Calculated properties

SnY4PTe2 (space group No. 10) by r2SCAN+rVV10 => shear modulus 43.2 GPa, Young's modulus 107 GPa, Poisson ratio 0.24, density 5.69 g/cm³, hydrostatic bulk modulus 68.2 GPa, universal anisotropy index 0.91
YAg2Si2 (space group I4/mmm) by DFT-r2SCAN => shear modulus 58.7 GPa, Young's modulus 149 GPa, Poisson ratio 0.27, density 6.52 g/cm³, hydrostatic bulk modulus 106 GPa, universal anisotropy index 0.11
Mo4Sm2O15 (space group No. 2) by DFT-r2SCAN => shear modulus 32.7 GPa, Young's modulus 83.6 GPa, Poisson ratio 0.28, density 4.74 g/cm³, hydrostatic bulk modulus 61.4 GPa, universal anisotropy index 0.21
Sc6C2AsS3 (space group No. 12) by DFT-r2SCAN => shear modulus 82.5 GPa, Young's modulus 199 GPa, Poisson ratio 0.21, density 3.87 g/cm³, hydrostatic bulk modulus 113 GPa, universal anisotropy index 0.08
BiCu2O6As (space group No. 62) by DFT-r2SCAN => shear modulus 35.7 GPa, Young's modulus 93.1 GPa, Poisson ratio 0.30, density 6.78 g/cm³, hydrostatic bulk modulus 72.9 GPa, universal anisotropy index 1.6
C14H28CoN2O12 (space group No. 2) by r2SCAN+U+rVV10 => shear modulus 6.3 GPa, Young's modulus 16.9 GPa, Poisson ratio 0.34, density 1.62 g/cm³, hydrostatic bulk modulus 15.4 GPa, universal anisotropy index 3.9
Ga2MgBiO6 (space group No. 15) by DFT-r2SCAN => shear modulus 53.3 GPa, Young's modulus 140 GPa, Poisson ratio 0.31, density 6.23 g/cm³, hydrostatic bulk modulus 118 GPa, universal anisotropy index 0.52
Bi4MgTe7 (space group P-3m1) by r2SCAN+rVV10 => shear modulus 18.6 GPa, Young's modulus 46.6 GPa, Poisson ratio 0.25, density 7.22 g/cm³, hydrostatic bulk modulus 29.2 GPa, universal anisotropy index 1.1
Al3Ga2NiY3 (space group No. 189) by DFT-r2SCAN => shear modulus 71.0 GPa, Young's modulus 169 GPa, Poisson ratio 0.19, density 5.18 g/cm³, hydrostatic bulk modulus 91.8 GPa, universal anisotropy index 0.32
PbKO2 (space group No. 2) by DFT-r2SCAN => shear modulus 22.7 GPa, Young's modulus 56.4 GPa, Poisson ratio 0.24, density 6.51 g/cm³, hydrostatic bulk modulus 33.1 GPa, universal anisotropy index 0.88
Ba8PtAu4 (space group R-3m) by DFT-r2SCAN => shear modulus 8.8 GPa, Young's modulus 22.8 GPa, Poisson ratio 0.29, density 5.99 g/cm³, hydrostatic bulk modulus 18.3 GPa, universal anisotropy index 0.08
Y3Si (space group No. 62) by DFT-r2SCAN => shear modulus 36.6 GPa, Young's modulus 90.7 GPa, Poisson ratio 0.24, density 4.36 g/cm³, hydrostatic bulk modulus 57.2 GPa, universal anisotropy index 0.26
RhCo2Ti (space group No. 123) by DFT-r2SCAN => shear modulus 76.3 GPa, Young's modulus 203 GPa, Poisson ratio 0.33, density 8.77 g/cm³, hydrostatic bulk modulus 192 GPa, universal anisotropy index 3.1
FeSr6N5 (space group No. 193) by DFT-r2SCAN => shear modulus 31.3 GPa, Young's modulus 81.3 GPa, Poisson ratio 0.30, density 4.38 g/cm³, hydrostatic bulk modulus 67.8 GPa, universal anisotropy index 0.35
RhW5Ta6 (space group No. 71) by DFT-r2SCAN => shear modulus 107 GPa, Young's modulus 282 GPa, Poisson ratio 0.32, density 17.5 g/cm³, hydrostatic bulk modulus 258 GPa, universal anisotropy index 0.10
SnGe2O6 (space group No. 15) by DFT-r2SCAN => shear modulus 50.3 GPa, Young's modulus 124 GPa, Poisson ratio 0.23, density 5.00 g/cm³, hydrostatic bulk modulus 76.9 GPa, universal anisotropy index 0.29
IrUGe (space group No. 62) by DFT-r2SCAN => shear modulus 53.7 GPa, Young's modulus 145 GPa, Poisson ratio 0.34, density 14.6 g/cm³, hydrostatic bulk modulus 151 GPa, universal anisotropy index 0.24
NiPtIn4 (space group P4/mmm) by DFT-r2SCAN => shear modulus 36.2 GPa, Young's modulus 96.9 GPa, Poisson ratio 0.34, density 9.52 g/cm³, hydrostatic bulk modulus 99.4 GPa, universal anisotropy index 0.01
Al5ZnSc6 (space group No. 65) by DFT-r2SCAN => shear modulus 46.7 GPa, Young's modulus 118 GPa, Poisson ratio 0.26, density 3.41 g/cm³, hydrostatic bulk modulus 82.4 GPa, universal anisotropy index 5.9
Al5S8 (space group No. 216) by DFT-r2SCAN => shear modulus 28.6 GPa, Young's modulus 75.6 GPa, Poisson ratio 0.32, density 2.69 g/cm³, hydrostatic bulk modulus 71.6 GPa, universal anisotropy index 0.07
Cs2Pt3Se4 (space group Fmmm) by r2SCAN+rVV10 => shear modulus 10.6 GPa, Young's modulus 28.2 GPa, Poisson ratio 0.33, density 7.56 g/cm³, hydrostatic bulk modulus 23.8 GPa, universal anisotropy index 2.3
C6H8Br2HgN2 (space group P-1) by r2SCAN+rVV10 => shear modulus 5.2 GPa, Young's modulus 13.6 GPa, Poisson ratio 0.31, density 3.34 g/cm³, hydrostatic bulk modulus 11.7 GPa, universal anisotropy index 3.0
SnLa4SbO (space group No. 63) by r2SCAN+rVV10 => shear modulus 32.3 GPa, Young's modulus 82.5 GPa, Poisson ratio 0.28, density 6.61 g/cm³, hydrostatic bulk modulus 61.2 GPa, universal anisotropy index 0.25
Mn4NbZr (space group No. 160) by DFT-r2SCAN => shear modulus 89.3 GPa, Young's modulus 200 GPa, Poisson ratio 0.12, density 7.10 g/cm³, hydrostatic bulk modulus 86.8 GPa, universal anisotropy index 0.09